LAK + Landauer transport gives the Σ33 (441)[1-10] symmetric tilt grain boundary in CsCl-type IrAl (remark: the same calculation in r2SCAN missed its lab check on pure metals' clean boundaries; may not be converged) a specific resistance of 9.45 fΩ m², a mean electron reflection probability of 72.7 % and a Landauer conductance per area of 0.07701 ×10¹⁵ S/m². ωB97M-V//ωB97X-D3(BJ) gives gaseous Al(CH2Ph)Cl (name: (benzyl)chloroaluminium) (remark: not checked against measurements) an adiabatic electron affinity of 1.91 eV. PBE0-D3(BJ) predicts that the gas-phase reaction BCl2(NH2) → BCl(NH2) + Cl has a B-Cl distance to the leaving ligand in the reactant of 1.761 Å, a total Wiberg-Mayer bond order to the leaving ligand of 1.12, a relaxed force constant of the bond that breaks of 336 N/m, a Bader charge on the leaving ligand in the reactant of -0.72 e and an electronic dissociation energy to unrelaxed fragments of 507 kJ/mol. r2SCAN+rVV10 gives a rearranged form of amorphous Ta2O5 with OH, after adsorbing 0.8 HF per nm² (1.27 nm² cell) (remark: from a provisional projection; one patch of a glass that a learned potential made) a mean ICOHP of the intact back bonds to O before the modification (surface Ta bonded to 1 F of the added atoms) of -6.71 eV and a mean ICOHP of the intact back bonds to O after the modification (surface Ta bonded to 1 F of the added atoms) of -5.64 eV. r2SCAN+rVV10 predicts that a Cl atom (bonded to Si; accepting 2 H bonds from O) of intact adsorbed SiH2Cl2 on non-crystalline InGaZnO₄ carrying 6.9 OH per nm² of surface (areal coverage of 0.86 per square nanometer) (remark: one small patch, and a learned potential made the glass; the surface is metastable, as it has a lower form; at best metastable, as a reacted form is lower) has a bond length Cl-Si of 2.32 Å, a shortest hydrogen-bond length from H to its acceptor (accepted from O) of 2.09 Å and a height above the adsorbate-free surface's top heavy atom of 1.3 Å. HSE06 gives La on Hf's site next to interstitial H in monoclinic HfO2 [P21/c] (charge -1, spin 1/2, about C1 symmetry, nucleus: Hf with 7 O at 2.07 to 2.27 Å, 3.15 Å from the atom with the most spin) (remark: this charge is never the stable one) a net spin on the atom (in its Voronoi cell) of 0.186 electrons, a net s spin on the atom (in its PAW sphere) of 0.001 electrons, a net p spin on the atom (in its PAW sphere) of 0.003 electrons and a net d spin on the atom (in its PAW sphere) of 0.155 electrons. RPBE on rescaled rev-vdW-DF2 geometries predicts that In_Ni in the outermost plane of δ-Ni₂Si(100) (Ni termination) (shortest axis b, longest axis c, indium relaxes out of the lattice site) (remark: the same calculation in rev-vdW-DF2 missed its lab check on pure metals; the clean slab may be magnetic) has a substitution energy (In taken from gaseous InH3 minus 3/2 H2, Ni returned to ferromagnetic solid Ni) of -1.90 eV. rev-vdW-DF2 gives AlCl₃ adsorbed on TiN(111) with a full monolayer of NH at the next N lattice sites (non-dissociative adsorption, θ = 1.08 nm⁻²) (remark: not checked against measurements; an idealized termination; counts from the monomer, though the vapour can be largely dimers; a bond of the surface opens) an adsorption energy (negative if bound) of -2.15 eV. PBEsol on HSE06 geometries predicts that a complex of a substitutional indium dopant and iron at an interstitial site in diamond cubic silicon [No. 227] (charge 0, spin 3/2, about C2v symmetry, nucleus: Si with 4 Si at 2.34 to 2.41 Å and 1 Fe at 2.78 Å, 2.78 Å from the atom with the most spin, mean of 4 alike) has a net spin on the atom (in its Voronoi cell) of 0.002 electrons. RPBE predicts that the (111)[1-10] symmetric tilt grain boundary in MoSi₂ with the C11b structure (remark: not checked against measurements) has a work of separation of 2.59 J/m². B3LYP-D4/C-PCM predicts that the second transition state in the aqueous cleavage of the Si-O bond of Si(CH3)2-O in the ring Si(CH3)2O(SiH2O)2 (a cluster model of a low-k organosilicate) by HF (3 further explicit waters, etchant at 1 mol/L, associative path; at this point: Si-O breaks and 2 H transfers) has a Si-O distance (bond to the leaving group) of 1.963 Å and a magnitude of the imaginary frequency of 340 cm-1. PBE0-D3(BJ)/SMD//B3LYP-D4 with no outer waters predicts that the aqueous conversion of [In(C6H5O2)(H2O)5]²⁺ (octahedral, singlet, ligand bound by 1 phenolic O, protonated at phenolic O) to [In(C6H5O2)(H2O)4]²⁺ (octahedral, singlet, ligand bound by 1 phenolic O and 1 phenolic OH, protonated at coordinated phenolic O) (balanced by liquid water; ligand, in any protonation state: catecholate) (remark: not checked against measurements) has a standard Gibbs energy change at 25 °C of -4.3 kJ/mol. ωB97M-V//ωB97X-D3(BJ) predicts that the gas-phase dissociation Ta(SiMe3)F4 → Ta(SiMe3)F3 + F (remark: not checked against measurements) has a bond dissociation energy at 0 K of 6.08 eV. r2SCAN-D4/SMD//B3LYP-D4 predicts that H₃O⁺-assisted hydrolysis of Si(OSiH₃)₂(OH)–CH₃ (a cluster mimicking low-k organosilica) at the Si–C bond in water (3 additional explicit H₂O, etchant at 1 mol L⁻¹, alternative pathway (direct, no adduct) rather than the lowest found) (remark: this method missed its lab check; rough, as a constrained structure stands in for a saddle; probably too high, as the hydronium must stay beside the bond) has a Gibbs energy barrier at 25 °C (largest rise from the reactants or any minimum reached first) of 178.6 kJ/mol. LAK on r2SCAN geometries gives an In atom (neighbours O at 2.18, 2.19, 2.20, 2.21, 2.24 and 2.27 Å; nearest metal Ga at 2.98 Å; 5.17 Å from the defect) at an O vacancy (charge +1; the missing O was bonded to 1 In and 2 Ga; nearest metals Ga at 1.8 Å, Ga at 2.3 Å, In at 3.3 Å, In at 3.3 Å and Ga at 3.5 Å) in amorphous In-Ga-Zn oxide (In:Ga:Zn = 1:2:1) (remark: not checked against measurements; a learned potential made the glass; the isotropic part lacks core polarization; this form is never the stable one in HSE06) an isotropic ¹¹⁵In hyperfine coupling of 42.2 MHz, a principal ¹¹⁵In hyperfine value (smallest in size) of 41.3 MHz, a principal ¹¹⁵In hyperfine value (middle in size) of 41.5 MHz and a principal ¹¹⁵In hyperfine value (largest in size) of 43.9 MHz. r2SCAN+rVV10 predicts that SiH₃Cl adsorbed on the α-cristobalite SiO₂ (101) surface (4.9 single silanols nm⁻²) (non-dissociative adsorption, θ = 0.61 nm⁻²) has a deformation energy of the surface of 0.08 eV, a deformation energy of the adsorbate of 0.02 eV, an interaction energy of the deformed adsorbate and surface of -0.48 eV, a nonlocal dispersion term of the adsorption energy of -0.16 eV, a zero-point energy change on adsorption of 0.04 eV and a highest harmonic wavenumber of the adsorbate of 2299 cm-1. PBE0-D3(BJ)//ωB97X-D3(BJ) gives gas-phase H₂O⁺ formation via e⁻ + GeF₄(OH₂) → GeF₄ + H₂O⁺ + 2e⁻ (remark: not checked against measurements) a thermochemical threshold energy at 0 K of 12.68 eV. r2SCAN on r2SCAN+rVV10 geometries predicts that a C atom (bonded to 3 H and N; one of 2 alike) of intact adsorbed SiMe3(NMe2) on bare Ge(100), with buckled dimers (p(2×2)) (coverage 0.78 per nm²) has a Bader charge of C (ground state) of 0.23 e, a Bader charge of C (with the core hole, counting its charge) of -0.81 e and an adsorbate's gain of Bader electrons with the core hole (which overstates the charge transfer) of 0.21. r2SCAN+rVV10 predicts that initially bare wurtzite ZnO(10-10), after adsorbing 8.9 H per nm² (1.34 nm² cell) has a highest occupied level of the slab (relative to vacuum) of -6.48 eV and a lowest unoccupied level of the slab (relative to vacuum) of -5.07 eV. PBE0-D3(BJ) gives gaseous [PbCl2]2 a shortest Pb-Cl distance (centre to ligand) of 2.469 Å, a longest Pb-Cl distance (centre to ligand) of 2.728 Å, an intrinsic atomic orbital charge on the central Pb of 0.83 e, a Bader charge on the central Pb of 1.23 e and a distance between the two central atoms of 3.712 Å. HSE06 predicts that a vacancy of As in cubic BAs [F-43m] (in its lowest form at each charge) (remark: the same atoms are lower as another defect; the spin is unsure; not checked against measurements) has a transition level above the valence band top at a hydrostatic volume change of -1.5% (0/-1) of 1.106 eV, a transition level above the valence band top at a hydrostatic volume change of +1.5% (0/-1) of 1.110 eV, a transition level above the valence band top at -2% biaxial strain in the (001) plane in the most favourable orientation (0/-1) of 0.972 eV, a transition level above the valence band top at +2% biaxial strain in the (001) plane in the most favourable orientation (0/-1) of 0.882 eV, a transition level above the valence band top at -1% strain under uniaxial stress along [110] in the most favourable orientation (0/-1) of 1.047 eV and a transition level above the valence band top at +1% strain under uniaxial stress along [110] in the most favourable orientation (0/-1) of 1.084 eV. r2SCAN+rVV10 predicts that one potassium atom on free-standing monolayer 1H-WS₂ with oxygen in place of one sulfur of the upper face (remark: this method missed its lab check) has a binding energy (at its deepest site, against the free atom, positive if bound) of 1.92 eV, an energy relative to the free atom (at the transition state for passing through) of 9.16 eV, an energy relative to bulk K (at its deepest site) of -1.00 eV, an energy relative to bulk K (at the transition state for passing through) of 10.08 eV, an energy relative to an adatom on the pristine sheet (at its deepest site) of -0.44 eV and an energy relative to an adatom on the pristine sheet (at the transition state for passing through) of 10.64 eV. HSE06 ΔSCF on r2SCAN geometries predicts that B on N's site in h-BN [P63/mmc] (at the measured lattice, charge -2, atom: N with 3 B at 1.42 to 1.55 Å, 2.8 Å from the defect) (remark: such values missed their lab check) has a core-level N 1s binding-energy shift (relative to the perfect crystal) of -2.65 eV. LAK on r2SCAN geometries gives an O atom (bonded to 1 In, 1 Ga and 2 Zn; 3.60 Å from the defect) at interstitial H (charge +1; as a hydroxyl; nearest metals Zn at 2.5 Å, Zn at 2.5 Å, Zn at 2.6 Å, Zn at 2.7 Å and Ga at 3.2 Å) in amorphous mixed oxide of indium, gallium and zinc in the atomic proportions 1:1:4 (remark: such values missed their lab check; a learned potential made the glass) a quadrupole coupling C_Q of ¹⁷O of 3.33 MHz. B3LYP-D4/C-PCM with 12 explicit outer waters predicts that [B(C₂H₃O₂)(OH)₂] in water (trigonal planar, singlet, ligand bound by 1 carboxyl O; ligand, in any protonation state: acetate) has a mean bond length from B to the ligand's carboxyl O of 1.419 Å, a mean bond length from B to hydroxide of 1.357 Å, a number of hydrogen bonds donated to the outer waters of 1 and a number of hydrogen bonds accepted from the outer waters of 3. RPBE//rev-vdW-DF2 gives CC(C)O* → CCO* + C* on Ru(10-15) (remark: not checked against measurements) a reaction energy (each species adsorbed separately) of -0.72 eV. rev-vdW-DF2 gives Mo(HF)NF₄* on the Mo/N-terminated β-Mo₂N(001) surface (remark: some starts fell apart, so it may be short-lived) a net Bader charge on the adsorbate of -2.32 e, a work function change on adsorption (one adsorbate per 1.08 nm²) of 0.18 eV and a highest harmonic wavenumber of the adsorbate of 3454 cm-1. ωB97M-V/C-PCM//B3LYP-D4 with no outer waters predicts that the complexation equilibrium [SnF₂(H₂O)₄]²⁺ + F⁻ ⇌ [SnF₃(H₂O)₃]⁺ + H₂O in water (remark: the same calculation in ωB97M-V/SMD missed its lab check) has a log10 of the binding constant at 25 °C of 33.3. ωB97X-D3(BJ) gives the reactant complex of the gas-phase reaction HfCpCl3 + Si(NH2)(OSiH3)3 → Hf(NH2)CpCl2 + SiCl(OSiH3)3 (singlet; second reactant: a molecular model of an amino group on oxide; surface modeled: silicon oxynitride) a Si-Cl distance (bond that the reaction forms) of 3.34 Å and a Si-Cl Mayer bond order (bond that the reaction forms) of 0.04. LAK gives Li2PtIn [F-43m] (remark: not checked against measurements) a Fermi surface area summed over both spins of 32.4 Å⁻², a mean Fermi velocity of 10.3 ×10⁵ m/s and a density of states at the Fermi level of 0.332 states/(eV atom). B2GP-PLYP-D3(BJ)//ωB97X-D3(BJ) predicts that the gas-phase dissociation InMe(NiPr2) → InMe + NiPr2 (remark: not checked against measurements) has a bond dissociation energy at 0 K of 1.08 eV. r2SCAN+rVV10 gives SiH₄ on clean TiC(100) (non-dissociative adsorption, θ = 0.82 nm⁻²) (remark: at best metastable, as a reacted form is lower in r2SCAN+rVV10) a net Bader charge on the adsorbate of 0.09 e and a work function change on adsorption of 0.24 eV.